Q: What does r²SCAN+rVV10 give for a free-standing (010) film of 6 cation layers cut from polar orthorhombic (Pca21) HfO2 (polar axis c, with 1 NH3 taken up on each face per 26 Å² cell) (remark: not checked against measurements)?
A: The surface stress along the 5.04 Å cell edge (tensile positive) is -2.15 N/m, the in-plane surface stress normal to the 5.04 Å lattice vector (positive = tensile) is 0.77 N/m and the absolute in-plane shear surface stress parallel to the 5.04 Å cell edge is 0.58 N/m.